PET-OMat-S (machine-learned potential) run on scandium antimonide (ScSb) in P6₃/mmc finished: VRH shear modulus G = 33.99 GPa, aggregate Young's modulus Y (VRH) = 86.61 GPa, C11 = 87.64 GPa, C12 = 45.10 GPa, C13 = 48.28 GPa, C33 = 124.5 GPa
PET-MAD-S 1.6 (machine-learned potential) run on Rb₂AsSiH in P2₁/m (remark: without LO-TO splitting) finished: highest phonon wavenumber at q = 0 (without LO–TO splitting) = 1781 cm^-1